## a-In–Ga–Zn–O with cation ratio In:Ga:Zn = 1:4:1, In atom (neighbours O at 2.02, 2.06, 2.08, 2.20 and 2.56 Å; nearest metal Ga at 3.33 Å), melt-quench model no. 1, without defects
DFT (r2SCAN) results
remark: not checked against measurements; a learned potential made the glass
initial-state In 1s binding-energy shift (relative to its element's mean in the defect-free film): 0.12 eV

## Ru in P63/mmc, Be on Ru's site
LAK + defect scattering theory results
residual resistivity in the dilute limit (averaged over directions): 6.82 μΩ cm per at.%

## O vacancy with added 2 H near the interface of SiO2 on the polar faces of 4H-SiC, 0.9 Å into the amorphous SiO2 from interface 1, the Si face (0001) of 4H-SiC against SiO2
hybrid DFT (HSE06) results
remark: one site in one model; the passivant doesn't stay bonded at the defect
net spin moment (charge state +2): 0.00 μB

## polar Pca2₁ orthorhombic Hf0.5Zr0.5O2, film orientation (111), biaxial strain +2%, one Hf16Zr16O64 SQS, switching path: uniform, polar ↔ spacer layer swap
r²SCAN+rVV10 results
remark: this method missed its lab check; another path to the same state is lower; real films switch at far lower fields
intrinsic coercive field from the path's steepest slope (forward): 14.4 MV/cm
intrinsic coercive field from the path's steepest slope (backward): 14.4 MV/cm

## InGaZnO4 in P2/m, #10, point defect S_O, cation-ordered structure, O site coordinated by 3 In + 1 Zn (mean distance 2.12 Å), total magnetic moment 0 μB for q = +4 and 1 μB for q = +3
DFT (r2SCAN) results
remark: it has rearranged away from the named sites; one charge is never the lowest (negative U); an unsure charge correction; this method missed its lab check
transition level above valence band (+4/+3): 0.83 eV
transition level below conduction band (+4/+3): 0.96 eV

## surface reaction SiH2CH2CHCH2(a) → CH2CHCH2(a) + SiH2(a) over Si-terminated IrSi(011) (axes b < a < c)
RPBE//rev-vdW-DF2 results
activation barrier from the adsorbed reactant: 0.47 eV

## Ga2O3 with an amorphous structure, O atom (neighbours Ga at 1.83 Å (which has 4 O), Ga at 1.87 Å (5 O), Ga at 2.19 Å (5 O)), quenched structure 3, no defects, broadening of 1 eV, energy axis shifted so the ZnO peak matches experiment
r²SCAN with a full core hole results
remark: such values missed their lab check; a learned potential made the glass
peak energy of the O K-edge absorption (5th of 6 peaks): 545.4 eV
peak energy of the O K-edge absorption (6th of 6 peaks): 547.3 eV

## gas-phase dissociation Al(CH2SiMe3)Cl2⁻ → Al(CH2SiMe3)Cl⁻ + Cl
ωB97M-V//ωB97X-D3(BJ) results
remark: not checked against measurements
dissociation energy at 0 K: 4.24 eV

## Mo(110) + 0.9 I nm⁻² (terrace), etch step *Mo + *I → MoI(g) (the Mo is an adatom, and takes I from the terrace), cell area 1.12 nm²
rev-vdW-DF2//r²SCAN+rVV10 results
remark: not checked against measurements
activation barrier: 0.27 eV
reverse barrier (from the adsorbed products): 0.13 eV

## perovskite SrTiO3 with 2 Nb substituting for Ti and 1 Sr vacancy per 8 formula units, most stable configuration found, fully relaxed, P2 symmetry, pseudocubic a ≤ b ≤ c, clamped single-domain values at 0 K
DFT (LDA) results
remark: the same calculation in r2SCAN+rVV10 missed its lab check; the cell is polar, so this may be a frozen ferroelectric's response; omits the quantum motion that keeps real SrTiO3 non-polar
lowest principal static permittivity: 70.8
middle principal static permittivity: 182
highest principal static permittivity: 250

## gaseous Co(SiH3)(CO)2, name: dicarbonyl(silyl)cobalt
ωB97X-D3(BJ) results
remark: a ground state's spin is unsure
zero-point energy: 1.069 eV

## TaSi2 in P6_222, #180, molybdenum impurity atoms dissolved, chemical potentials bounded by the elemental phases or spontaneous vacancy formation, competing compounds not considered
RPBE on r²SCAN geometries results
remark: not checked against measurements
equilibrium activation energy of diffusion as an interstitial, from its most stable site (Ta-rich): 5.67 eV
equilibrium activation energy of diffusion as an interstitial, from its most stable site (Si-rich): 7.01 eV

## Pd2In3 in P-3m1
DFT (r2SCAN) results
remark: not checked against measurements
share of the Fermi surface area (open sheets): 72 %
share of the Fermi surface area (closed hole pockets): 15 %
share of the Fermi surface area (closed electron pockets): 13 %

## interstitial O at the coincidence interface of B20 CoSi(001) with Ti-terminated TiN(111), Γ = 1/1.15 atoms/nm², 6:15 interface supercell, twisted by 0°, TiN lattice strained 1.5% and -2.4%
DFT (r2SCAN) results
remark: not checked against measurements; an idealized interface, with no sites tried inside the TiN; may not be fully relaxed; the host has moments that may be an artifact; the interface was relaxed in a higher electronic state; the conductor would break within itself first
free-surface segregation energy from an interstitial site in bulk CoSi (negative if bound) (solute on the TiN fracture surface): -6.70 eV

## W(110) with subsurface interstitial C, C: 1.8 at./nm², strongest-binding site ≤ 2.15 Å deep
RPBE on rescaled rev-vdW-DF2 geometries results
remark: the same calculation in rev-vdW-DF2 missed its lab check on pure metals
absorption energy (C taken from gaseous CH4 minus 2 H2, negative if exothermic): 2.47 eV
energy relative to C on the surface: 1.32 eV

## platinum atom replacing tellurium in a free-standing 2H-MoTe2 monolayer
r²SCAN+rVV10 results
remark: such values missed their lab check
transition level above valence band (-1/-2): 1.70 eV
transition level below conduction band (-1/-2): -0.53 eV
transition level relative to the vacuum level (-1/-2): -3.38 eV

## HfZrO4 in Cmmm, #65, point defect B_i
hybrid DFT (HSE06) results
distance from the B atom to its nearest neighbour, O (charge +3): 1.50 Å
distance from the B atom to its nearest neighbour, O (charge -3): 1.56 Å
distance from the B atom to its nearest neighbour, O (charge -5): 1.58 Å

## T-phase (P42/nmc) ZrO2 (112) film with 12 layers of metal ions and vacuum on both sides, indices based on a 3.6 × 3.6 × 5.2 Å unit cell, bare surfaces
r²SCAN+rVV10 results
remark: not checked against measurements
surface energy (mean of both faces): 1.91 J/m²
energy relative to the bulk monoclinic (P21/c) phase: 427.9 meV per cation
energy of the crystal that it was cut from relative to the bulk monoclinic (P21/c) phase: 60.9 meV per cation
magnitude of the difference between its faces' vacuum levels: 0.00 eV

## an O vacancy with added Cl near the interface of amorphous SiO2 on amorphous InGaZnO4, 3.3 Å into the amorphous InGaZnO4 from interface 1
HISS results
remark: one site in one model; includes a wider rearrangement of the stack; not checked against measurements
binding energy (positive if bound) relative to a free Cl atom (charge +1 before and after): 2.88 eV
binding energy (positive if bound) relative to a free Cl atom (Fermi level at the CBM of amorphous InGaZnO4): 2.49 eV

## gaseous CuBr2⁻, singlet, anion of: copper dibromide
ωB97X-D3(BJ) results
harmonic wavenumber (mode 1 of 4 in ascending order): 81 cm-1
harmonic wavenumber (mode 2 of 4 in ascending order): 82 cm-1
harmonic wavenumber (mode 3 of 4 in ascending order): 180 cm-1
harmonic wavenumber (mode 4 of 4 in ascending order): 320 cm-1

## aqueous cleavage of the Si-O bond of SiF2-O in the ring SiF2O(SiH2O)4 (a cluster model of SiO2) by OH⁻, 3 additional explicit water molecules, 1 M etchant, associative mechanism
PBE0-D3(BJ)/SMD//B3LYP-D4 results
remark: this method missed its lab check
Gibbs energy barrier at 25 °C (largest rise from the reactants or any minimum reached first): 56.1 kJ/mol
log10 of the Eyring rate per bond in s⁻¹ (25 °C, 1 mol/L of etchant): 3.0

## Si dangling bond backed by two O and one Si near the SiO2/Si(111) interface, 1.4 Å into the amorphous SiO2 from interface 1, total charge +1, reaction: Si-H + H on an anion → bare Si + H2
DFT (r2SCAN) results
remark: one path at one site in one model; the reactants have a lower arrangement; the same calculation in HSE06 missed its lab check
forward barrier: 0.61 eV
reaction energy (final less initial state): 0.10 eV

## gas-phase dissociative electron attachment e⁻ + Mo(Me-amd) → Mo⁻ + Me-amd, Me-amd: N,N'-dimethylacetamidinato
B2GP-PLYP-D3(BJ)//ωB97X-D3(BJ) results
remark: not checked against measurements
thermochemical threshold energy at 0 K: 2.33 eV

## non-crystalline SiO2 with 4.1 surface OH groups per square nanometer, reaction O-H* + Ru(tmm)(CO)3 → O-Ru(CO)3(tmm·H)* (Ru(tmm)(CO)3 = tricarbonyl(trimethylenemethane)ruthenium) at a full inhibitor layer of methanesulfonic acid (bound by MeSO3H + OH* → CH3SO3* + H2O; 3.4 per nm²), less one molecule per cell,, supercell area of 1.45 nm²
HSE06-D3(BJ)//r²SCAN+rVV10 results
remark: not checked against measurements; from a constrained structure, not a true saddle; one patch of a glass that a learned potential made; the slab has a lower form
transition-state energy (relative to the separated reactants): 0.73 eV
activation barrier (from the adsorbed state): 1.61 eV
shift of the transition-state energy by the inhibitor (inhibited less uninhibited surface, each at its best site): 0.61 eV

## surface reaction CH3C(O)NCH_ads → CH3C(O)NC_ads + H_ads on single-crystal Ir(111)
harmonic transition-state theory on optB88-vdW//rev-vdW-DF2 results
remark: the same calculation in rev-vdW-DF2 missed its lab check on barriers; no saddle, as the path falls straight to the products
log10 of the forward rate constant in s⁻¹ (200 °C): 8.0
log10 of the forward rate constant in s⁻¹ (300 °C): 8.9
log10 of the forward rate constant in s⁻¹ (400 °C): 9.5
log10 of the backward rate constant in s⁻¹ (300 °C, per site at unit coverages): 4.8

## one H atom filling a single Sc vacancy 0.2 Å beneath the Al/Sc-terminated (111) facet of Al3Sc, H sits at the side of the vacancy, whose formation is included
rev-vdW-DF2 results
remark: this method missed its lab check on pure metals
substitution energy (H taken from gaseous ½ H2, Sc returned to solid Sc): 2.15 eV
segregation energy (from the like site 4.9 Å deep, negative if this site is favored): -0.70 eV

## diffusion of the Al interstitial or interstitialcy along the Σ13 (510)[001] symmetric tilt grain boundary in diamond-cubic Si, in the +1 charge state
DFT (r2SCAN) results
remark: not checked against measurements; no finite-size charge correction; not relaxed in its magnetic state
migration barrier in the easiest direction minus the bulk's: 0.10 eV

## wurtzite Al0.67Sc0.33N with In on 12.5% of the cation sites, stress-free, one quasi-random Al26Sc16In6N48 cell
hybrid DFT (HSE06) results
static permittivity perpendicular to c (at fixed strain): 9.59
static permittivity along c (at fixed strain): 12.95

## a-In-Zn-O (cation ratio In:Zn = 1:1), Zn atom (bonded to 4 O; 3.85 Å from the defect) at interstitial H (charge +1; as a hydroxyl; nearest metals In at 2.5 Å, In at 2.7 Å, In at 2.7 Å, Zn at 2.8 Å and Zn at 2.9 Å)
LAK on r²SCAN geometries results
remark: such values missed their lab check; a learned potential made the glass; includes a lasting rearrangement of the glass
quadrupole coupling C_Q of ⁶⁷Zn: 11.8 MHz

## C54 TiSi2 (011) twin boundary with interstitial fluorine, solute density 0.88 per nm², axis labels chosen so that a < b < c
RPBE results
remark: not checked against measurements
segregation energy from the same sort of site in bulk TiSi2 (negative if bound) (most stable site): -1.12 eV

## wet-etch step in which H2SO4 in water breaks the Ta-O bond of the Ta2O5 cluster model TaO(OH)2-OTaO(OH)2, microsolvated by 3 additional H2O, c(preassociated etchant) = 1 mol/L, entering ligand first adds to the metal center
ωB97M-V/SMD//B3LYP-D4 results
remark: this method missed its lab check; includes the metal's uptake of water; the metal may hold too few waters; forms with a further bridge, which can be much lower, were left out
electronic energy of the third intermediate relative to the separated reactants (with the bond whole and a new group other than water on the metal): -169.9 kJ/mol
electronic energy of the fourth transition state relative to the separated reactants (Ta-O breaks): -153.8 kJ/mol
electronic energy of the product complex relative to the separated reactants: -157.2 kJ/mol

## Al substituting for one Si atom in the outermost atomic layer of Si-terminated NiSi2(111)
r²SCAN+rVV10 on rescaled rev-vdW-DF2 geometries results
remark: the same calculation in rev-vdW-DF2 missed its lab check on pure metals
substitution energy (Al taken from solid Al, Si returned to solid Si): -0.29 eV
segregation energy (from the like site 4.6 Å deep, negative if this site is favored): 0.56 eV